First-principles data

| compound | symmetry | case | method | net magnetic moment μ [μ_B/atom] |
|---|---|---|---|---|
| FeCuCa$_2$O$_4$ | P4/mmm, tetragonal | - | PBEsol | 0.37 |
| Ru$_2$SnPb$_3$O$_9$ | P4/mmm, tetragonal | biaxially strained by +3% in the (001) plane | PBEsol | 0.25 |